Q: What does transition-state theory on r2SCAN+rVV10 give for an adsorbed Ru monomer on Cu(110) stretched biaxially by 1.5% (remark: not checked against measurements; the adatom is metastable, as it's lower once it enters or rearranges the surface; the prefactor is assumed, and may be tenfold off)?
A: The rate per path of exchange with a surface atom (25 °C) is 95000 s⁻¹, the rate per path of exchange with a surface atom (100 °C) is 2.9e+06 s⁻¹, the rate per path of exchange with a surface atom (250 °C) is 1.5e+08 s⁻¹ and the rate per path of exchange with a surface atom (400 °C) is 1.3e+09 s⁻¹.

Q: What does transition-state theory on r2SCAN+rVV10 with PBEsol's prefactor give for a single tungsten adatom on tungsten (110) with manganese on a quarter of the top-layer lattice sites (remark: not checked against measurements; the added element's arrangement is assumed; the prefactor is assumed, and may be tenfold off)?
A: The rate per path of exchange with a surface atom (25 °C) is 1e-34 s⁻¹, the rate per path of exchange with a surface atom (100 °C) is 2.1e-25 s⁻¹, the rate per path of exchange with a surface atom (250 °C) is 8.4e-15 s⁻¹ and the rate per path of exchange with a surface atom (400 °C) is 6.4e-09 s⁻¹.

Task: estimate the transition-state theory on PBEsol with r2SCAN+rVV10's prefactor result for a single Mo adatom on Ta(110) with Mg in a quarter of its top layer (remark: not checked against measurements; a lower route may have been missed; the adatom is metastable, as it's lower once it enters or rearranges the surface; the added element's arrangement is assumed; the prefactor is assumed, and may be tenfold off).
Answer: rate per path of exchange with a surface atom (25 °C) 3.7e-07 s⁻¹, rate per path of exchange with a surface atom (100 °C) 0.0029 s⁻¹, rate per path of exchange with a surface atom (250 °C) 79 s⁻¹ and rate per path of exchange with a surface atom (400 °C) 23000 s⁻¹

Q: What does transition-state theory on r2SCAN+rVV10 give for a single W adatom on one layer of pseudomorphic Ag on Mo(110) (remark: not checked against measurements; the clean slab's structure differs between functionals; the added element's arrangement is assumed; the prefactor is assumed, and may be tenfold off)?
A: The rate per path of exchange with a surface atom (25 °C) is 0.26 s⁻¹, the rate per path of exchange with a surface atom (100 °C) is 97 s⁻¹, the rate per path of exchange with a surface atom (250 °C) is 84000 s⁻¹ and the rate per path of exchange with a surface atom (400 °C) is 3.6e+06 s⁻¹.